Simulation summary

CuCrV$_2$O$_6$ (No. 5) by DFT-r2SCAN => largest spin moment on one atom 2.870 μB